Computed values

He trapped at a vacancy of Ti in titanium trialuminide in I4/mmm, no. 139 was studied in r²SCAN+rVV10 on rescaled r²SCAN geometries (remark: not checked against measurements), where its log10 of the vacancy concentration per host atom required to trap 50% of the He at 100 °C equals -35.0, its log10 of the vacancy concentration per host atom required to trap 50% of the He at 400 °C equals -19.7 and its log10 of the vacancy concentration per host atom required to trap 50% of the He at 800 °C equals -12.6.
He trapped at a vacancy of V in VSi2 in P6222 was studied in PBEsol on rescaled r²SCAN geometries (remark: not checked against measurements), where its log10 of the vacancy concentration per host atom required to trap 50% of the He at 100 °C equals -49.3, its log10 of the vacancy concentration per host atom required to trap 50% of the He at 400 °C equals -27.3 and its log10 of the vacancy concentration per host atom required to trap 50% of the He at 800 °C equals -17.0.
He trapped at a vacancy of Si in pentatitanium trisilicide in P63/mcm, no. 193 was studied in RPBE on rescaled r²SCAN geometries (remark: not checked against measurements), where its log10 of the vacancy concentration per host atom required to trap 50% of the He at 100 °C equals -13.2, its log10 of the vacancy concentration per host atom required to trap 50% of the He at 400 °C equals -7.8 and its log10 of the vacancy concentration per host atom required to trap 50% of the He at 800 °C equals -5.3.